Sn on Ga's site near the interface of amorphous Al2O3 on β-Ga2O3(-201), 7.0 Å from interface 1 on the β-Ga2O3 side by HSE06 (remark: one site in one model; shallow levels aren't counted) → stable charge across the gap of β-Ga2O3 1 e